DFT-r2SCAN predicts that AgPt2S3 [P-3m1] has a C11 of 144 GPa, a C12 of 58.0 GPa, a C13 of 47.4 GPa, a C33 of 76.5 GPa, a C44 of 13.5 GPa and a C14 of 5.3 GPa.
DFT-r2SCAN gives BaCu2In [R-3m] (remark: metallic, and in good metals electrons carry most of the heat) an electronic thermal conductivity at 300 K from the Wiedemann–Franz law (PBEsol) of 27 W/m·K, a bulk modulus divided by modulus of rigidity of 2.44, a longitudinal acoustic velocity of 3.48 km/s, a speed of sound (transverse waves) of 1.79 km/s, a mean sound velocity v_m of 2.01 km/s, a Debye temperature (Θ_D) of 204 K and a glass limit of κ_lat of 0.46 W/m·K.
DFT-r2SCAN gives Na5CuO2Te [P4/mmm] a bulk modulus divided by modulus of rigidity of 2.13, a longitudinal acoustic velocity of 4.37 km/s, a speed of sound (transverse waves) of 2.35 km/s, a mean sound velocity v_m of 2.62 km/s, a Debye temperature (Θ_D) of 285 K and a glass limit of κ_lat of 0.68 W/m·K.
DFT-r2SCAN gives Sc2Cr4Ni3C3 [C2/c] a d_NN(Cr–C) of 1.93 Å, a d_NN(Sc–C) of 2.30 Å and a d_NN(Cr–Ni) of 2.52 Å.
DFT-r2SCAN gives CePmO2Te [I4mm] a local magnetic moment on Ce excluding the Pm 4f moments of 0.91 μ_B.
DFT-r2SCAN predicts that Y4PS2 [C2/m] has an electric field gradient V_zz at P of -2.08 ×10²¹ V/m², a P-site field-gradient asymmetry parameter of 0.69, an electric field gradient V_zz at S of -1.06 ×10²¹ V/m², a S-site field-gradient asymmetry parameter of 0.09, an absolute value of the nuclear quadrupole coupling constant of sulfur of 1.78 MHz and a maximum sulfur nuclear quadrupole resonance (NQR) frequency of 0.891 MHz.
DFT-r2SCAN gives Sr3PuRe2N8 [P-3m1] a volume of 16.5 A^3/atom.
DFT-r2SCAN predicts that ZnPuF6·3H2O [C2/c] has a μ_0M_s of 0.28 T.
r²SCAN+rVV10 shifted to the HSE06 gap gives LaYTe3 [Pnma] an index of refraction along a at a wavelength of 589 nm of 3.75, a refractive index along the b axis at 589 nm of 3.72 and a refractive index at 589 nm for light polarized along c of 3.67.
DFT-r2SCAN gives Sc2AuGa3 [Pmm2] a mean Bader charge on scandium atoms of 1.51 e, a mean Bader charge on gold atoms of -1.38 e and a mean Bader charge on gallium atoms of -0.55 e.
r²SCAN + spin-orbit coupling gives PdCrGeO6 [P42nm] a local orbital moment on Pd for spin quantisation along the c axis of 0.000 μ_B, a local orbital moment on Cr for spin quantisation along the c axis of -0.029 μ_B, an orbital moment of Pd for a-axis magnetisation of 0.003 μ_B and an orbital moment of Cr for a-axis magnetisation of -0.030 μ_B.
r²SCAN + spin-orbit coupling gives MoCrIr6 [P-6m2] a local orbital moment on Cr for spin quantisation along the c axis of 0.086 μ_B and an orbital moment of Cr for a-axis magnetisation of 0.118 μ_B.
r²SCAN shifted to the HSE06 gap predicts that PbFCl-type praseodymium oxide chloride has a refractive index n (λ → ∞) of 1.99, a high-frequency dielectric constant of 3.94, a refractive index n (λ = 589 nm) of 2.02, a double refraction at long wavelengths of 0.037, a birefringence Δn at 589 nm of 0.040 and an Abbe's number of 42.
r²SCAN+rVV10 predicts that PbSn3Br8 [R-3m] has a lead 6s occupation number per atom of 2.0, a normalized first moment of the occupied Pb 6s projected density of states about the VBM of -6.97 eV, a lead 6p occupation number per atom of 1.4, a tin 5s occupation number per atom of 2.0, a normalized first moment of the occupied Sn 5s projected density of states about the VBM of -4.95 eV and a tin 5p occupation number per atom of 1.4.
DFT-r2SCAN gives Ti4MnRu3 [P4/mmm] a ρλ along the worst axis of 40.9 ×10⁻¹⁶ Ω m² and a degree of transport spin polarisation of -22 %.
r²SCAN+rVV10 predicts that C12H11NO3 [P-1] has a C11 of 14.8 GPa, a C12 of 6.6 GPa, a C13 of 8.6 GPa, a C22 of 34.4 GPa, a C23 of 10.3 GPa and a C33 of 20.4 GPa.
DFT-r2SCAN predicts that La3Ru2Sn2 [Immm] has a La 5d PDOS at E_F (states/eV/La atom) of 0.54, a La 4f PDOS at E_F (states/eV/La atom) of 0.10, a Ru 4d PDOS at E_F (states/eV/Ru atom) of 0.78, a Sn 5s PDOS at E_F (states/eV/Sn atom) of 0.012 and a Sn 5p PDOS at E_F (states/eV/Sn atom) of 0.46.
DFT-r2SCAN gives RhSnSbO6 [P42nm] a mean Bader charge on rhodium atoms of 1.48 e, a mean Bader charge on tin atoms of 2.62 e, a mean Bader charge on antimony atoms of 3.07 e and a mean Bader charge on oxygen atoms of -1.20 e.
r²SCAN+rVV10 shifted to the HSE06 gap gives SeI3 [C2/m] a refractive index n (λ → ∞) of 3.02, a high-frequency dielectric constant of 9.12, a refractive index n (λ = 589 nm) of 4.41, a double refraction at long wavelengths of 1.620, a birefringence Δn at 589 nm of 3.463 and an optical absorption edge at 1 μm⁻¹ (direct transitions only) of 2.14 eV.
DFT-r2SCAN predicts that Y3Mg3CuGaAl [P-6] has an absolute value of the nuclear quadrupole coupling constant of gallium of 25.3 MHz, a maximum gallium nuclear quadrupole resonance (NQR) frequency of 12.7 MHz, an electric field gradient V_zz at Al of -0.75 ×10²¹ V/m², an Al-site field-gradient asymmetry parameter of 0.00, an absolute value of the nuclear quadrupole coupling constant of aluminum of 2.67 MHz and a maximum aluminum nuclear quadrupole resonance (NQR) frequency of 0.802 MHz.
r²SCAN+rVV10 gives Fr3PaS4 [Cmmm] an electric field gradient V_zz at Pa of -34.3 ×10²¹ V/m² and a Pa-site field-gradient asymmetry parameter of 0.95.
r²SCAN+rVV10 shifted to the HSE06 gap predicts that AlB12H12 [P-1] has a RI (λ = 589 nm, close to the ac-plane normal) of 2.00, a n(589 nm) nearly ⊥ ab of 2.12 and a refractive index at 589 nm for light polarized at 4° to a of 2.38.
DFT-r2SCAN predicts that Cs3CuSn4 [Pmmn] has a formation enthalpy of -0.32 eV per atom.
DFT-r2SCAN gives Ta5Mn4Ru [P4/mmm] a bulk elastic modulus of 259 GPa.
r²SCAN+U predicts that Ca2MnSbO6 [P-1] has a C24 of -0.6 GPa, a C25 of -2.0 GPa, a C26 of -25.5 GPa, a C34 of -11.1 GPa, a C35 of -2.8 GPa and a C36 of 1.2 GPa.
r²SCAN+rVV10 predicts that Ba4Bi5As2 [P2/m] has a color coordinate L* of 75, a color coordinate a* of 0.00, a CIELAB b* (+ yellow, − blue) of 7 and a C* (CIELAB color) of 7.
DFT-r2SCAN predicts that Sr3Ir2Ge4 [C2/m] has a density of states at the Fermi level with spin-orbit coupling of 0.41 per eV per atom.
GW (G0W0 from r²SCAN) gives ZnTa2N4 [Fd-3m] a theoretical direct gap E_g^dir of 1.08 eV, a Z_VBM of 0.75, a spectral weight of the quasiparticle peak at the CBM of 0.78, a theoretical E_g (with SOC) of 1.07 eV and a theoretical minimum direct band gap with spin-orbit coupling of 1.07 eV.
DFT-r2SCAN predicts that Hf3PdAl3Ge2 [P-62m] has a bare conduction-electron plasma energy E_p of 2.83 eV, a smallest principal Drude plasma energy ħω_p of 2.13 eV, a lowest plasmon excitation energy of 18.09 eV, a solar absorptance of an opaque sample of 45 %, a visible light transmittance of a 10 nm film of 19 % and a hyperbolic window width of 0.00 eV.
DFT-r2SCAN predicts that CaFe4As12 skutterudite has a volume of 16.9 A^3/atom.
DFT-r2SCAN predicts that Ta4Ru [I4/m] has a C11 of 323 GPa, a C12 of 170 GPa, a C13 of 186 GPa, a C33 of 347 GPa, a C44 of 87.0 GPa and a C66 of 89.3 GPa.
DFT-r2SCAN predicts that V5Ru6Zn [Immm] has a theoretical density of 9.62 g/cm³.